Simulation summary

Ir4Si3 (I4/mmm) / r²SCAN / formation energy -0.35 eV per atom
IrO2 (I41/amd, no. 141) / r²SCAN / formation energy -0.47 eV per atom; vs experimental value: IrO2 (P42/mnm): formation enthalpy = -242.7 kJ/mol (298.15 K)
Ni3Fe8TeO18 (Pc) / r²SCAN+U / shear modulus 86 GPa / Young's modulus 225 GPa
Ca2TaCrC2N2 (P63/mmc) / r²SCAN / largest atomic moment 1.13 μB / magnetisation 0.00 T / size of the spin polarisation at Fermi level 0.00 % / lead of parallel spins over the best other order -97 meV per magnetic atom
SnCoY2O6 (P21/c, no. 14) / r²SCAN+U+rVV10 / calculated band gap 3.46 eV
In4C4PH12F13 (R3m, no. 160) / r²SCAN / volume 10.9 Å³ per atom
MnBaSbSe4 (P21/c, no. 14) / r²SCAN / volume 29.7 Å³ per atom
FeLaSiH (P4/nmm, no. 129) / PBEsol / magnetic moment 0.00 μB per atom
Nb2O7Se (P21, no. 4), treated as non-magnetic / r²SCAN+rVV10 / volume 13.5 Å³ per atom
Ba3YInSb4 (Pnma) / HSE06 / calculated band gap 0.68 eV
MoPtCu2O6 (P2/c, no. 13), treated as non-magnetic / r²SCAN / volume 13.5 Å³ per atom
Al2InGeO6 (R-3, no. 148) / r²SCAN+U / magnetic moment 0.00 μB per atom
Ni5Hf2N (Cmcm, no. 63) / r²SCAN (remark: the magnetic order is undecided) / magnetic moment 0.11 μB per atom
ScFeZn2O5 (Pc, no. 7) / r²SCAN+U / formation energy -2.31 eV per atom
HfAg2GeO5 (P-1, no. 2) / r²SCAN / formation energy -1.80 eV per atom
Pd3Ni2 (I4/mmm, no. 139) / r²SCAN / volume 13.4 Å³ per atom